At the DD-PBE0 level, Si self-diffusion along the Σ5 (310)[001] symmetric tilt grain boundary in diamond-cubic Si (charge state 0) (remark: not checked against measurements) shows a Si self-interstitial formation energy of 2.62 eV.